DFT results

formula  system  method  remark  mean ICOHP for F-Mg pairs where the added F binds to 3 Mg [eV]  mean fluorine–magnesium bond order (ICOBI) for added fluorine bound to 3 Mg
initially bare MgO(100), after adsorbing 11.4 HF per nm²  1.41 nm² cell  r2SCAN+rVV10  a rebuilt layer, which a real surface needn't reach; from a provisional projection  -1.23  0.10